Calculated properties

Q: What does r²SCAN give for the NbCd3(111) surface (space group Pm-3m, no. 221) (thickness t = 4.9 Å)?
A: The E_surf is 1.2 J m-2.

Q: What does PET-OMat-S (machine-learned potential) give for the (010) surface of NaCoO2 (space group Pmmn) (8.6 Å film)?
A: The E_surf is 0.3 J m-2.